Simulation summary

We ran r²SCAN on Bi2 Ca1 Ir1 O8 [Cmmm] and found that its per-atom electron population of the occupied O(2p) states is 4.9 and its O 2p-band center vs. EF (occupied states) is -3.44 eV. We ran r²SCAN on CaIr6Al12 [R-3m] and found that its per-atom electron population of the occupied Ir(5d) states is 8.3, its Ir 5d-band center vs. EF (occupied states) is -2.97 eV, its per-atom electron population of the occupied Al(3p) states is 2.1 and its Al 3p-band center vs. EF (occupied states) is -3.71 eV. We ran r2SCAN+rVV10 on As1 Ba1 Fr1 [Pnma] and found that its per-atom electron population of the occupied Ba(5p) states is 6.0, its mean energy of the filled barium 5p states measured from the valence band edge is -13.22 eV, its per-atom electron population of the occupied As(4s) states is 1.8, its mean energy of the filled arsenic 4s states measured from the valence band edge is -8.58 eV, its per-atom electron population of the occupied As(4p) states is 4.9 and its mean energy of the filled arsenic 4p states measured from the valence band edge is -0.59 eV. When Cu1 In1 Pt6 [P4/mmm] is calculated with r²SCAN, the per-atom electron population of the occupied Pt(5d) states is 9.0, the Pt 5d-band center vs. EF (occupied states) is -3.32 eV, the per-atom electron population of the occupied Cu(3d) states is 9.7, the Cu 3d-band center vs. EF (occupied states) is -2.32 eV, the per-atom electron population of the occupied In(5s) states is 1.1 and the In 5s-band center vs. EF (occupied states) is -7.10 eV. We ran r2SCAN+U+rVV10 on Cl6 K1 Ti1 V1 [C2/c] and found that its per-atom electron population of the occupied Cl(3p) states is 5.5 and its mean energy of the filled chlorine 3p states measured from the valence band edge is -3.67 eV. We ran r²SCAN on β-gold monoselenide and found that its per-atom electron population of the occupied Au(5d) states is 9.6, its Au 5d-band center vs. EF (occupied states) is -3.83 eV, its per-atom electron population of the occupied Se(4p) states is 4.3 and its Se 4p-band center vs. EF (occupied states) is -4.03 eV. We ran r²SCAN on cubic Sc2O3 [Ia-3] and found that its per-atom electron population of the occupied Sc(3d) states is 1.2, its mean energy of the filled scandium 3d states measured from the valence band edge is -2.30 eV, its per-atom electron population of the occupied O(2p) states is 5.0 and its mean energy of the filled oxygen 2p states measured from the valence band edge is -1.81 eV. When Ba2 O6 Sb1 Sn1 [Fm-3m] is calculated with r²SCAN, the per-atom electron population of the occupied Sb(5s) states is 1.1, the Sb 5s-band center vs. EF (occupied states) is -8.85 eV, the per-atom electron population of the occupied Sb(5p) states is 1.2, the Sb 5p-band center vs. EF (occupied states) is -7.44 eV, the per-atom electron population of the occupied O(2p) states is 5.1 and the O 2p-band center vs. EF (occupied states) is -5.01 eV.